- an O vacancy in amorphous InGaZnO4 of low density (5.24 g/cm³), mean over O sites bonded to 3 In + 1 Ga: r2SCAN meta-GGA (remark: a learned potential made the glass; not checked against measurements) energy relative to the mean O site, charge state +2 -0.07 eV
- amorphous SiO2 with 4.1 OH per nm², etch step (*O)2SiF2 + H(g) → (*O)SiF2• + *OH (H• breaking the Si-O back bond, from the O side; once the site has reacted with 1 HF), at a site with one Si that starts bonded to F at 1.57, F at 1.58, O at 1.60 and O at 1.61 Å, whose 1.61 Å bond breaks, 1.45 nm² cell: RPBE//r²SCAN+rVV10 (remark: not checked against measurements; one patch of a glass that a learned potential made; one site of one small amorphous model; the surface is metastable, as it has a lower form) initial-state adsorption energy E_ad (negative for binding) 0.05 eV, reaction energy ΔE_r (product relative to isolated reactants) 0.30 eV